When the etch step CF3I(g) → CF3 (on 1 O) + I (on 1 Al), with the surface's O-Al and O-Al formed, and O-Al parted (CF3I breaking its C-I bond) on bare a-Al2O3 (cell area 1.11 nm²) is calculated with r²SCAN+rVV10 (remark: one patch of a glass that a learned potential made), the energy of the highest occupied state of the initial slab, referenced to vacuum is -7.20 eV, the LUMO level of the slab before the etch step (E_vac = 0) is -2.90 eV and the transition-state shift in the cell's outward dipole moment, referenced to the surface before the step is 0.51 e Å.
We ran r²SCAN+rVV10 on the reaction O-SnCl3* + H2O → O-SnCl2(OH)* + HCl (co-reactant's ligand exchange; following O-H* + SnCl4 → O-SnCl3* + HCl; the grafted Sn is bonded to one O of the surface) on α-cristobalite SiO2(101) with 4.9 single silanols per nm² (1.63 nm² cell) and found that its energy of the slab's highest occupied state with respect to vacuum after reaction and desorption of any gaseous byproduct is -8.11 eV, its slab ε_LUMO referenced to the vacuum level (after the step, any evolved gas removed) is -3.61 eV and its shift in the cell's dipole toward the vacuum after the step and purge of any gaseous product, referenced to the pre-step surface is 0.18 e Å.